Within r²SCAN+rVV10, Si₅C₅H₂ (P-3m1) is found to have a magnetic moment of 0.0 Bohr magnetons per atom.
Li2 Ni31 O32 (R-3m) was studied in r2SCAN, where its maximum magnetic moment on an individual atom equals 1.59 Bohr magnetons, its volume magnetization μ_0M equals 0.04 T and its FM stabilisation energy against the most favourable competing order equals -161 meV per magnetic atom.
Within r2SCAN, Hf5 N6 Sn2 Ti2 (P-3m1) is found to have a ΔE_f of -1.5 eV/atom.
Ba4 Nb11 O22 Rb1 (P4/mmm) was studied in r2SCAN, where its density ρ equals 6.18 g/cm3, its formation energy with respect to competing phases equals 43 meV per atom, its E_coh equals 6.53 eV/atom and its N(E_F) equals 0.20 per eV per atom.
Pb12O17 (P2/m) was studied in r2SCAN, where its atomic volume equals 18 Å³/atom.
Within r²SCAN+U, C16 Fe15 In1 O48 (P-1) is found to have a computed VBM–CBM gap of 0.5 eV.
O25 Ti1 V9 (P1) was studied in r²SCAN+U, where its computed VBM–CBM gap equals 1.4 eV.
Within r2SCAN, Ge1 O5 S1 (C2/c) is found to have a bulk elastic modulus of 100 GPa.
Cu2 O4 Si1 (I4₁/amd) was studied in r²SCAN+U, where its ΔE_f equals -1.7 eV/atom.
Within PBEsol, In3 Pd4 Sn1 (R3) is found to have a bulk elastic modulus of 131 GPa.
Within r²SCAN+rVV10, Pt11 Sn12 Te12 Zn1 (P1) is found to have a bulk elastic modulus of 103 GPa.
Ta3Ga2Si4 (Fddd) was studied in r2SCAN, where its density ρ equals 9.80 g/cm3, its formation energy with respect to competing phases equals 37 meV per atom, its E_coh equals 5.73 eV/atom and its N(E_F) equals 0.17 per eV per atom.
The (20-21) surface plane of Ge1 Pt8 Rh3 (P-3m1) was studied in r2SCAN, where its WF equals 5.5 eV.
Within r2SCAN, O6 V2 Zn1 (Cmce) is found to have a ΔE_f of -2.3 eV/atom.
The (1-10) surface plane of C10 In1 N20 Zn9 (P1) was studied in r2SCAN (remark: may be polar), where its γ_surf equals 0.4 J/m^2.
Within r2SCAN, B11 C12 N9 (Fmm2) is found to have an atomic volume of 10 Å³/atom.
Within r2SCAN, As15 Ba7 Ge1 K1 Ni9 Ru3 Zn4 (Pmm2) is found to have an atomic volume of 21 Å³/atom.
Within r2SCAN, the (10-11) surface plane of B1 O2 Rb1 (R-3c) is found to have a γ_surf of 0.3 J/m^2.
monticellite (CaMgSiO₄) was studied in r2SCAN, where its magnetic moment equals 0.0 Bohr magnetons per atom.
The (01-12) surface plane of F3 Rh1 (R-3c) was studied in r2SCAN, where its γ_surf equals 1.1 J/m^2.
F32 Li1 Pa4 Tl11 (Amm2) was studied in PBE0, where its atomic volume equals 19 Å³/atom.
Within r²SCAN+rVV10, hexagonal Bi2Ge2Te5 (P-3m1) is found to have a bulk elastic modulus of 35 GPa.
Within r²SCAN+rVV10, F4 In1 O2 V1 (P-1) is found to have a density ρ of 4.52 g/cm3, a formation energy with respect to competing phases of 19 meV per atom and an E_coh of 4.84 eV/atom.
Within r2SCAN, the (010) surface plane of Cu1 In36 Na1 Ni17 Sn5 (P1) (remark: on the NaIn3 side of (010), next to Ni) is found to have a r2SCAN activation energy for dissociation of adsorbed H₂ of 0.20 eV, a DFT-r2SCAN transition-state energy for bond cleavage in H₂ of -0.20 eV and a H₂ dissociated-state energy with the fragments next to each other (r2SCAN meta-GGA) of -0.26 eV.
The (0001) surface plane of Al7 Ga2 (R-3m) was studied in RPBE, where its ΔE_ads(OH) at the RPBE level equals 0.32 eV.
Within r2SCAN, B4 C8 Mo3 Nb4 Ta5 (Amm2) is found to have a ΔE_f of -0.7 eV/atom.
Ce1 Hf7 O16 (P1) was studied in r2SCAN, where its high-frequency dielectric constant ε_∞ (r2SCAN) equals 5.03.
Within the study of adsorption in BEEF-vdW (on RPBE's structures), the (001) surface of Zr12Si8SeS3 (Pmm2) is found to have a BEEF-vdW ensemble uncertainty in the O adsorption energy of 0.32 eV.
The (121) surface plane of Ag4 Sb2 Sn1 Te8 Y1 (C2/m) was studied in r2SCAN (remark: perhaps lowered by a distortion), where its γ_surf equals 0.3 J/m^2.
The (101) surface plane of B1 C1 Nb2 (Cmcm) was studied in r²SCAN+rVV10, where its WF equals 4.0 eV.
Within PBEsol, Ca1 Fe2 Ni3 (P6/mmm) is found to have an atomic volume of 14 Å³/atom.
Within r2SCAN, K1 N12 Si6 Ta3 (P-62m) is found to have an area-weighted mean surface energy from the Wulff construction of 0.81 J/m^2, a percentage area of the main crystallographic form in the equilibrium habit of 71 %, an ECS flatness of 4.48, an equilibrium crystal shape (ECS) elongation of 1, an equilibrium crystal shape (ECS) sphericity Ψ of 0.63 and an E_f of a 5 nm nanoparticle of -1.101 eV/atom.